Simulation summary

Sc3BiSeTe5 (space group Cm, No. 8), ε_biax = -2% in the (100) plane / DFT-LDA / theoretical minimum direct band gap 0.567 eV
PdAg4Sn (space group C2/m, No. 12) / MACE-MPA-0 (machine-learned potential) (remark: without LO-TO splitting) / top zone-centre optical mode 147 cm-1
TiRuAl2 (space group P4/mmm, No. 123) / PET-OMAD-S (machine-learned potential) (remark: without LO-TO splitting) / top zone-centre optical mode 339 cm-1
RbKZn2As2 (space group P-3m1, No. 164) / WC / heat of formation -0.43 eV/atom
CaZrHf2O7 (space group C2, No. 5) / PET-MAD-S 1.6 (machine-learned potential) / lowest q = 0 optical phonon frequency ν_opt (minus sign if imaginary) 33.96 cm-1
HfNiSi4 (space group R-3m) / HSE06 hybrid DFT (remark: doubtful: it includes the strain energy of another functional's geometry) / heat of formation -0.36 eV/atom
RbCdIrH6 (space group F-43m) / DSH / theoretical bandgap 4.79 eV
Ga3SbN3As (space group P3m1, No. 156), in the Ga3AlN3As lattice / DFT (PBEsol) (remark: doubtful: this method may have relaxed the cell to another structure than the given one; without LO-TO splitting) / top zone-centre optical mode 668 cm-1
MgB2SiO6 (space group R-3) / TM / hole eff. mass (directional harmonic avg.) 1.380 m0
MgHfF6 (space group Fm-3m, No. 225) / MGGAC (remark: doubtful) / CBM effective mass 5.91 m0
HP-bismuth trioxide / AK13 / theoretical bandgap 2.39 eV; vs experimental value: Bi2O3 (α, monoclinic, P21/c): band gap = 2.8 eV
BiN2F5 (space group Immm, No. 71), [010]–[100] shear strain: +3.6% / HSEsol / theoretical bandgap 4.37 eV
Y3ScO (space group Pm-3m) / HSE12s / theoretical bandgap 0.00 eV
Mg4La (space group I4/m, No. 87) / DFT (PBEsol) / ρλ figure of merit for basal-plane transport 23.26 10⁻¹⁶ Ω m² / (ρλ)_c 19.75 10⁻¹⁶ Ω m² / Poisson's ratio (Voigt–Reuss–Hill average) 0.256 / speed of sound (longitudinal, polycrystalline) 4.625 km/s / vt (polycrystal) 2.650 km/s / Debye temperature from elastic constants 297.4 K
MgCdSi2P4 (space group I-4, No. 82), +2.4% biaxial (001) strain at constant perpendicular cell length / HSE06 hybrid DFT / lowest q = 0 optical phonon frequency ν_opt (minus sign if imaginary) 95.21 cm-1
PbSn4SeTe4 (space group I4mm, No. 107) / HSE06 hybrid DFT / mean atomic volume 32.1 Å³/atom
Pb2CdSnS4 (space group R3m) / BLYP / heat of formation -0.52 eV/atom
TiPt2Se4Te2 (space group P-3m1, No. 164), +2% [11-20] uniaxial strain, lateral dimensions fixed / rVV10 (remark: without LO-TO splitting) / top zone-centre optical mode 240 cm-1
Ba2SnOS3 (space group Immm) / PBEsol+U / shear modulus (VRH average) 30.22 GPa / Hill Young's modulus EH 78.32 GPa / Poisson's ratio (Voigt–Reuss–Hill average) 0.296 / speed of sound (longitudinal, polycrystalline) 4.535 km/s / vt (polycrystal) 2.441 km/s
ScSn2TaO6 (space group Amm2, No. 38) / r2SCAN meta-GGA / CBM effective mass 0.39 m0
BiMoN3 (space group Cmcm, No. 63) / PET-OMat-S (machine-learned potential) (remark: without LO-TO splitting) / top zone-centre optical mode 842 cm-1
face-centered cubic zinc metal / HISS / density of states N(E) averaged over approximately EF ± 0.2 eV 0.279 states/eV per atom
Ti2PdNi3Al2 (space group P-4m2, No. 115), [001]–[100] shear strain: +4.5% / HSE06 hybrid DFT / density of states N(E) averaged over approximately EF ± 0.2 eV 0.499 states/eV per atom / strain energy 4.222 meV per atom / stress in shear 3.168 GPa
Ba3SrTaNbS9 (space group P3m1, No. 156) / SCAN / CBM effective mass 0.39 m0